Computed values

## amorphous InGaZnO4 surface with 6.9 OH groups per nm², gain peak (mostly the Si-H stretch of SiH2 bonded to two O) in the infrared difference spectrum (after less before, reacting groups only, field normal to the surface, 20 cm-1 line width) of the step O-SiH2(NHtBu)* + H2O → O-SiH2(OH)* + tBuNH2 (earlier: SiH2(NHtBu)2 binds at O-H and loses NHtBu as tBuNH2), cell area 1.2 nm²
r²SCAN+rVV10 results
remark: such values missed their lab check in r2SCAN+rVV10; one small patch, and a learned potential made the glass; the product may have lower forms
harmonic normal-mode frequency: 2213 cm-1

## o-hafnium(IV) oxide in Pca21, orthorhombic, substitutional zirconium impurity at the hafnium site next to a substitutional carbon impurity at the oxygen site, charge -2, at a 4-fold site of O, C1 symmetry, local vibrational mode: the only one
PBEsol at r²SCAN's lattice results
remark: its lab check passed, but had no case like this
mode frequency (harmonic): 838 cm-1